Simulation summary

Mg2PoTe [P3m1, no. 156] by r2SCAN -> ΔE_f -0.92 eV/atom
Ag(100)|MgO|NiO|ZnO at +0.3% strain by our DFT code (PBE) -> workfunction 3.57 eV, energy of ordering (ΔE_order) 211 meV, ideal work of separation 0.407 J/m2
2H-copper indium oxide, (10-10) facet, against: TiO2 by band alignment (HSE06, as a correction to r²SCAN+rVV10) -> CBO with respect to rutile TiO2 (HSE06, lowest-energy surface) 0.79 eV, hole barrier height from rutile TiO2 (HSE06) -2.45 eV, HSE06 barrier height min(Φ_e, Φ_h) from TiO2 (rutile) -2.45 eV
rock-salt LaN [Fm-3m] by PBE -> density 6.78 g/cc, cohesive energy (E_coh) 6.03 eV/atom, density of states at the Fermi level 0.04 per eV per atom; vs measured: density 6.73 g/cm³, cohesive energy 6.26 eV per atom
BAs containing 10^19 Be atoms/cm³, grown at 900 °C and anion richness 0.4 (0 = anion-poor, 1 = anion-rich) by VASP (PBEsol) (remark: in holes, at the solubility limit) -> log10 of the maximum achievable doping in cm⁻³ 19.87
4H-tin(IV) sulfide, (10-13) facet by r²SCAN+rVV10 -> E_surf 0.56 J/m2
GdScPd [P-62m] by r2SCAN -> total magnetic moment per atom 2.70 Bohr magnetons per atom
As5CsPa2Sc2 [R-3m, no. 166], (0001) facet, a different cut by PBE -> E_surf 0.59 J/m2
AlGe14VO32 [Cmmm] by r²SCAN+rVV10 -> compression modulus 255 GPa
GaAs–AlAs mixed crystal with 35% AlAs and Zn impurities at a density of 10^17.55 cm⁻³ (growth conditions: 600 °C, anion share 0.42) by VASP (PBEsol with hybrid band edges) -> log10 hole carrier concentration (cm-3) 17.45, acceptor transition level relative to the VBM 0.0476 eV, base-10 logarithm of the compensating charge per cubic centimeter 12.32, dopant supersaturation -0.401 eV
Al10Cs3Ge2Sr2 [I4/mmm, no. 139], (001) facet, a different cut by r²SCAN+rVV10 -> E_surf 0.11 J/m2
WS2–WSe2 mixed crystal with 50% WSe2 and Nb impurities at a density of 10^20.66 cm⁻³ (growth conditions: 1000 °C, anion share 0.7) by VASP (PBEsol with hybrid band edges) (remark: an upper limit) -> base-10 logarithm of the compensating charge per cubic centimeter 12
AlCuP2S6 [P-3, no. 147] by HSE06+D3 -> theoretical smallest valence-to-conduction band separation at the same k-point 3.34 eV, density 3.04 g/cc, energy relative to competing phases 5 meV/atom
NaNb2Se4 [P-3m1, no. 164] by r2SCAN -> total magnetic moment per atom 0.00 Bohr magnetons per atom
YNi2B2C [I4/mmm] by r2SCAN -> theoretical band gap E_g 0.00 eV; vs measured: band gap 0 eV (a metal, no gap)
CaPtAl4Si2 [R-3m] by r2SCAN -> total magnetic moment per atom 0.00 Bohr magnetons per atom